First-principles data

Task: estimate the the study of a defect in HSE06 (with r2SCAN+rVV10's lattice and size correction) result for the H interstitial (H_i) in monoclinic PdSeO3 (space group C2/m).
Answer: HSE06-calculated depth ΔE of the deepest defect level from the closer of Ec and Ev 0.68 eV, EC − ED of interstitial hydrogen (HSE06) 0.68 eV and formation energy of interstitial H⁺ at the valence band maximum (HSE06, relative to H2 gas) -0.53 eV

Q: What does the study of a defect in HSE06 (with r2SCAN's lattice and size correction) give for interstitial Ga in Ga2MoO6 (space group P42/mnm)?
A: The HSE06-calculated depth ΔE of the deepest defect level from the closer of Ec and Ev is 0.12 eV.

Q: What does the study of a defect in HSE06 (with r2SCAN's lattice and size correction) give for a substitutional Sb impurity at the Mg site (Sb_Mg) in tetragonal Ta2MgO6 (space group P4_2/mnm)?
A: The HSE06-calculated depth ΔE of the deepest defect level from the closer of Ec and Ev is 1.37 eV.

Q: What does a hydrogen-like model (on r2SCAN's band mass) give for a substitutional Ta impurity at the Sn site (Ta_Sn) in rutile SnO2 (remark: a hydrogen-like estimate)?
A: The HSE06-calculated depth ΔE of the deepest defect level from the closer of Ec and Ev is 0.02 eV and the EC − ED for Ta (HSE06) is 0.02 eV.

Q: What does the study of a defect in HSE06 (on r2SCAN's structures) give for a substitutional F impurity at the O site (F_O) in cubic NbHoRa2O6 (space group Fm-3m) (remark: 4f levels left out)?
A: The HSE06-calculated depth ΔE of the deepest defect level from the closer of Ec and Ev is 0.32 eV and the EC − ED of the dopant (HSE06) is 0.32 eV.

Q: What does the study of a defect in HSE06 (with r2SCAN's lattice and size correction) give for a substitutional Ru impurity at the Ga site (Ru_Ga) in tetragonal ordered In0.5Ga0.5N (space group I-42d)?
A: The HSE06-calculated depth ΔE of the deepest defect level from the closer of Ec and Ev is 0.66 eV.

Task: estimate the the study of a defect in HSE06 (with r2SCAN+rVV10's lattice and size correction) result for the Fe interstitial (Fe_i) in cubic ordered In0.875Al0.125As (space group F-43m).
Answer: HSE06-calculated depth ΔE of the deepest defect level from the closer of Ec and Ev 0.11 eV

Q: What does a hydrogen-like model (on r2SCAN+rVV10's band mass) give for a substitutional Br impurity at the Te site (Br_Te) in rhombohedral BiSb3Te6 (space group R3m) (remark: a hydrogen-like estimate)?
A: The HSE06-calculated depth ΔE of the deepest defect level from the closer of Ec and Ev is 0.00 eV and the EC − ED for Br (HSE06) is 0.00 eV.

Task: estimate the the study of a defect in HSE06 (with r2SCAN's lattice and size correction) result for the Al interstitial (Al_i) in cubic Ti3Zn2O8 (space group P4_332).
Answer: HSE06-calculated depth ΔE of the deepest defect level from the closer of Ec and Ev 0.61 eV

Task: estimate the the study of a defect in HSE06 (with r2SCAN+rVV10's lattice and size correction) result for the Fe interstitial (Fe_i) in cubic ordered Mg0.25Cd0.75Te (space group P-43m).
Answer: HSE06-calculated depth ΔE of the deepest defect level from the closer of Ec and Ev 0.96 eV

Task: estimate the a hydrogen-like model (on r2SCAN+rVV10's band mass) result for a substitutional Br impurity at the Te site (Br_Te) in rhombohedral Bi2SrTe4 (space group R-3m) (remark: a hydrogen-like estimate).
Answer: HSE06-calculated depth ΔE of the deepest defect level from the closer of Ec and Ev 0.00 eV and EC − ED for Br (HSE06) 0.00 eV

Task: estimate the the study of a defect in HSE06 (with r2SCAN's lattice and size correction) result for As on Mg's site in karrooite (MgTi2O5) (space group Cmcm).
Answer: HSE06-calculated depth ΔE of the deepest defect level from the closer of Ec and Ev 1.45 eV